DFT results

## the reaction CH3CH(CH3)OH* → CH3C(CH3)OH* + H* on Ir(111) precovered with 7.8 CO per nm², 1.03 nm² cell
harmonic transition-state theory on rev-vdW-DF2 results
remark: this method missed its lab check on clean surfaces' barriers; the barrier may be too high, as the path starts above the reactants' lowest state; the layer rearranges into a higher form than its reference, and a lower one may exist; the barrier may be too low, as DFT didn't follow the whole path; any barrier to entering the layer is left out; may be too fast, as any rise to the separated fragments isn't counted
common logarithm of the reaction probability per surface collision from the gas phase at 300 °C, layer blocking not included: -5.4